First-principles data

compound & space group & system & functional & remark & net spin moment of the cell [μB] & largest spin moment on one atom [μB] \\
\hline
Rb$_2$AgBr$_3$ & Pnma & neutral vacancy on the silver sublattice, 48-atom cell & DFT-PBEsol & doubtful: the moment doesn't fit the electron count, so bands are partly filled on this k-mesh & 0.897 & 0.082 \\